Simulation summary

Q: What does MACE-MPA-0 (machine-learned potential) give for Co2 Ga2 Ir1 Mn2 Pd1 (P4mm)?
A: The energy relative to the P-4m2 order is 46.58 meV/atom.

Q: What does RPA@r2SCAN give for Ni1 P2 Si1 (R3m)?
A: The energy relative to the P-4m2 order is 22.57 meV/atom.

Task: estimate the DFT-PBEsol result for rubidium calcium magnesium antimonide (Rb₂CaMgSb₂) (P2₁/m).
Answer: energy relative to the P-4m2 order 8.875 meV/atom

Task: estimate the DFT-HSE06 result for cesium rubidium selenide (Cs₃RbSe₂) (Ibam).
Answer: energy relative to the P-4m2 order -2.755 meV/atom

Task: estimate the DFT (LDA) result for the Zr-Ti-Mn-Co compound ZrTiMn₂Co₂ (Pc) (remark: doubtful: it includes the strain energy of another functional's geometry).
Answer: energy relative to the P-4m2 order -15.26 meV/atom

Q: What does PET-OMat-S (machine-learned potential) give for Tl2SbBi (R3m)?
A: The energy relative to the P-4m2 order is 1.223 meV/atom.

Task: estimate the PET-OMat-S (machine-learned potential) result for Cd1 Hg1 Se1 Te1 (Pmm2) (Pmm2 chemical order, 67% hetero-pairs).
Answer: energy relative to the P-4m2 order 1.491 meV/atom

Q: What does DFT-r2SCAN give for As1 In4 P1 Sb2 (I4̄2m)?
A: The energy relative to the P-4m2 order is -6.822 meV/atom.

Q: What does DFT-HSE06 give for the Nb-Mo-Cu-Al compound NbMoCu₂Al₄ (C222) (remark: doubtful: it includes the strain energy of another functional's geometry)?
A: The energy relative to the P-4m2 order is -6.320 meV/atom.

Q: What does SevenNet-0 (machine-learned potential) give for CuGaS2 (R3m)?
A: The energy relative to the P-4m2 order is 71.50 meV/atom.

Q: What does DFT-PBEsol give for Al1 B1 P1 Sb1 (I2₁2₁2₁)?
A: The energy relative to the P-4m2 order is -33.79 meV/atom.

Q: What does LAK give for iridium nickel silicide (Ir₃NiSi₂) (Ibam) (remark: doubtful: it includes the strain energy of another functional's geometry)?
A: The energy relative to the P-4m2 order is 15.20 meV/atom.

Task: estimate the rev-vdW-DF2 result for Ag2 Al2 Ni1 Rh1 Ti2 (Fmm2) (remark: doubtful: it includes the strain energy of another functional's geometry).
Answer: energy relative to the P-4m2 order 54.02 meV/atom

Q: What does BLYP give for Mg4 S1 Se2 Te1 (C222) (C222 configuration) (remark: doubtful: it includes the strain energy of another functional's geometry)?
A: The energy relative to the P-4m2 order is -3.692 meV/atom.

Task: estimate the DFT-r2SCAN result for Al2 Co1 Mn1 Pt2 Ti2 (C2) (remark: not the ground state; doubtful).
Answer: energy relative to the P-4m2 order -0.777 meV/atom

Q: What does MS0 give for Al2 Cu2 Hf2 Ir1 Pt1 (Fmm2) (remark: doubtful: it includes the strain energy of another functional's geometry)?
A: The energy relative to the P-4m2 order is 83.39 meV/atom.

Q: What does DFT-r2SCAN give for Al2 Co1 Cr1 Pt2 Ti2 (Pmmm) (remark: doubtful: it includes the strain energy of another functional's geometry)?
A: The energy relative to the P-4m2 order is 66.85 meV/atom.

Task: estimate the SCAN+rVV10 result for magnesium cadmium zinc telluride (Mg₂CdZnTe₄) (C2) (remark: doubtful: it includes the strain energy of another functional's geometry).
Answer: energy relative to the P-4m2 order -3.381 meV/atom

Q: What does PET-OMAD-S (machine-learned potential) give for Hg4SSe2Te (Pmm2)?
A: The energy relative to the P-4m2 order is 1.093 meV/atom.

Q: What does SCAN give for cesium potassium sulfide (CsK₃S₂) (Ibam) (remark: doubtful: it includes the strain energy of another functional's geometry)?
A: The energy relative to the P-4m2 order is -12.52 meV/atom.

Q: What does DFT-r2SCAN give for Ga4NPAs2 (I-42m)?
A: The energy relative to the P-4m2 order is -5.848 meV/atom.

Task: estimate the SevenNet-l3i5 (machine-learned potential) result for Al2 Co2 Ir1 Mn2 Pd1 (Pmmm).
Answer: energy relative to the P-4m2 order 83.37 meV/atom

Task: estimate the DFT-PBEsol result for Cd4 S2 Se1 Te1 (C2).
Answer: energy relative to the P-4m2 order -5.533 meV/atom and hole mass (harmonic mean over directions) 0.206 m_e

Q: What does DFT-PBEsol give for cesium barium cadmium arsenide (Cs₂BaCdAs₂) (Pccm)?
A: The energy relative to the P-4m2 order is -4.188 meV/atom.